formula & method & remark & standard deviation over sites beside voids of the energy as two hydroxyls less that as the whole molecule [eV] \\
\hline
one added water molecule (whole or as two hydroxyls) in amorphous In-Ga-Zn oxide (In:Ga:Zn = 4:2:3) & HISS & a learned potential made the glass; not checked against measurements, and a related check on crystals missed & 0.34 \\
interstitial H2O (molecular or as 2 OH) in a-In-Ga-Zn-O with In:Ga:Zn = 1:1:2 & HISS & a learned potential made the glass; not checked against measurements, and a related check on crystals missed & 0.36 \\
one excess H2O in molecular or dissociated (2 OH) form in a-InGaZnO₄ with its density lowered to 5.53 g/cm³ & DFT-HSE06 & a learned potential made the glass; not checked against measurements, and a related check on crystals missed & 0.27 \\
interstitial H2O (molecular or as 2 OH) in a-In-Ga-Zn-O with In:Ga:Zn = 2:1:1 & DFT-HSE06 & a learned potential made the glass; not checked against measurements, and a related check on crystals missed & 0.32 \\
interstitial H2O (molecular or as 2 OH) in a-In-Ga-Zn-O with In:Ga:Zn = 5:1:6 & HISS & a learned potential made the glass; not checked against measurements, and a related check on crystals missed & 0.44 \\
one added water molecule (whole or as two hydroxyls) in amorphous In-Ga oxide (In:Ga = 1:2) & DFT-r2SCAN & a learned potential made the glass; not checked against measurements, and a related check on crystals missed & 0.52 \\
interstitial H2O (molecular or as 2 OH) in a-In-Ga-Zn-O with In:Ga:Zn = 2:3:1 & DFT-HSE06 & a learned potential made the glass; not checked against measurements, and a related check on crystals missed & 0.34 \\
interstitial H2O (molecular or as 2 OH) in a-In-Ga-Zn-O with In:Ga:Zn = 2:1:3 & HSE06 (relaxed in HSE06) & a learned potential made the glass; not checked against measurements, and a related check on crystals missed & 0.55 \\